Within PBE, a Si2GeSn(11-20) slab in P3m1 (hydrogen-terminated film, 4.1 Å thick) is found to have a calculated band gap of 2.71 eV.
In the lab, bulk SiO2 (quartz, P3121) shows a band gap of 9.0 eV (approximate). The (0001) surface of α-quartz SiO2 in P3121 (9.1 Å film) was studied in HSE06+D3(BJ), where its calculated band gap equals 5.48 eV.
Within PBE0@PBE, a (001)-oriented film of YN (~15 Å thick, outermost Y replaced by La) (remark: doubtful) is found to have a calculated band gap of 1.77 eV.
NaSc3HgAs4 in P-43m was studied in PBE, where its calculated band gap equals 0.60 eV.